## amorphous InGaZnO4 of low density (5.53 g/cm³), O atom (bonded to 3 Ga at 1.84 to 1.86 Å), defect-free, quenched sample 1
HSE06 on r²SCAN geometries results
remark: such values missed their lab check; a learned potential made the glass
oxygen-17 quadrupolar coupling C_Q: 5.19 MHz